Simulation summary

Crystal, Symmetry, Case, Theory, Result
ZrGeO4, P4/nbm, "+2% biaxial strain in the (001) plane, other dimensions held", HSE06, "calculated smallest direct gap 5.197 eV; energy relative to the unstrained cell 13.45 meV/atom; mean in-plane stress, positive in tension 10.06 GPa"
Ca1 Mg4 O6 Sr1, C2/m, under biaxial strain of +1.5% in the (001) plane, PBEsol, calculated smallest direct gap 3.171 eV
In3 K1 P2 Te2, P-4m2, -, r²SCAN, calculated smallest direct gap 0.760 eV
GeBiTe3, R-3, on the lattice of SiBiTe3, r²SCAN+D3(BJ), calculated smallest direct gap 0.697 eV